{"formula": "rhombohedral rubidium thallium mercury chloride Rb3Tl3HgCl8", "sg": "R-3m, No. 166", "xc": "HSE06 hybrid DFT", "calculated band gap Eg [eV]": 3.80}